First-principles data

an O vacancy near the interface of monoclinic HfO2(001) on amorphous SiO2, 1.5 Å into the monoclinic HfO2 from interface 1
functional: TASK
remark: one site in one model; a metastable level in HSE06; the defect moves or rebonds away from this site; its rebonding leaves an atom further out short of a bond; the same calculation in HSE06 missed its lab check
defect level (+1/0) measured from the valence band edge of monoclinic HfO2: 3.13 eV
defect level (0/-1) measured from the valence band edge of monoclinic HfO2: 5.09 eV